Y₂Ni₃Rh [R3̄m] / r2SCAN / spin polarisation of the current, negative for the minority spin: 0.00 % / lowest plasma frequency of any direction: 3.69 eV / highest plasma frequency of any direction: 3.70 eV / resistivity times mean free path: 11.2 10⁻¹⁶ Ω m² / resistivity times mean free path, along the best axis: 11.1 10⁻¹⁶ Ω m² / resistivity times mean free path, along the worst axis: 11.4 10⁻¹⁶ Ω m²